At the r2SCAN+rVV10 level, As₃Cs₅O₁₀ (#19) shows an E_form of -1.84 eV per atom.
According to DFT-r2SCAN, SmFeC2 (Amm2) has an E_form of -0.26 eV per atom.
At the r2SCAN+D4 level, the titanium sulfide TiS₅ (#63) shows an E_form of -0.67 eV per atom.
According to DFT-r2SCAN, Ag₉MgRu₁₀Sc₁₀Zr₅ (#79) has an E_form of -0.52 eV per atom.
At the vdW-DF3-opt2 level, AsP₃ (#6) shows an E_form of 0.04 eV per atom.
At the r2SCANh level, NiHfW3O12 (R-3) shows an E_form of -2.44 eV per atom.
According to DFT-PBEsol, the lutetium rhodium zinc nitride Lu₃RhZn₂N (#227) has an E_form of -0.90 eV per atom.
At the DFT-PBEsol level, Ti7C4Bi3 (Immm) shows an E_form of -0.66 eV per atom.
According to DFT-PBEsol, the titanium osmium silicide Ti₄Os₅Si (#123) has an E_form of -0.65 eV per atom.
At the r2SCAN+rVV10 level, wurtzite AlN shows an E_form of -1.68 eV per atom. Measurements on it find a formation enthalpy of -76.1 kcal/mol, or -1.65 eV/atom (298 K, dissociation pressure).
At the DFT-r2SCAN level, the yttrium hafnium nitride Y₁₂Hf₁₅N₂₈ (#166) shows an E_form of -1.95 eV per atom.
At the PBE0 level, GaO₂₁Si₆Y₅ (#5) shows an E_form of -3.22 eV per atom.
At the DFT-HSE06 level, the copper zinc rhodium oxide CuZnRhO₃ (#160) shows an E_form of -1.05 eV per atom.
At the DFT-r2SCAN level, Sc₂Fe₃Co intermetallic (#63) shows an E_form of -0.23 eV per atom.
According to DFT-HSE06, Gd2TiO5 (C2/c) has an E_form of -3.41 eV per atom.
At the DFT-r2SCAN level, the nickel platinum phosphide NiPt₂P₆ (#61) shows an E_form of -0.65 eV per atom.
According to r2SCAN0, the strontium magnesium platinum fluoride Sr₇MgPt₈F₄₈ (#148) has an E_form of -2.66 eV per atom.
According to r2SCAN+rVV10, the bismuth arsenide BiAs (#62) has an E_form of 0.00 eV per atom.
At the r2SCAN+rVV10 level, K16ZnO2(CN2)7 (C2/m) shows an E_form of -0.73 eV per atom.
According to DFT-r2SCAN, the barium chromium sulfide BaCr₄S₇ (#14) has an E_form of -1.30 eV per atom.
According to r2SCAN+rVV10, the cadmium gold oxide CdAu₂O₄ (#88) has an E_form of -0.63 eV per atom.
At the DFT-r2SCAN level, TiV₅W₃Ag intermetallic (#129) shows an E_form of -0.04 eV per atom.
At the DFT-r2SCAN level, W₃MnIr₄ intermetallic (#10) shows an E_form of -0.32 eV per atom.
According to DFT-r2SCAN, the thallium tantalum oxide Tl₃TaO₄ (#173) has an E_form of -1.76 eV per atom.
At the HSEsol level, Ag₁₆AtIn₁₅S₁₅Se₁₆Zn (#1) shows an E_form of -0.53 eV per atom.
According to DFT-r2SCAN, HfAs2O5 (Pbcn) has an E_form of -2.15 eV per atom.
According to DFT-r2SCAN, the indium aluminum nitride InAl₂N₃ (#136) has an E_form of -1.07 eV per atom.
At the DFT-r2SCAN level, the hafnium indium boride HfInB (#12) (nonmagnetic calculation) shows an E_form of -0.59 eV per atom.
At the r2SCANh level, Y7Al16NbN24 (Pm) shows an E_form of -1.60 eV per atom.
According to DFT-r2SCAN, KLaTiO4 (P4/nmm) has an E_form of -3.27 eV per atom.
At the DFT-r2SCAN level, K8Ba8IrNb7S32 (Pm) shows an E_form of -1.60 eV per atom.
According to DFT-r2SCAN, Ti2VMo2Tc2 (R-3m) has an E_form of -0.37 eV per atom.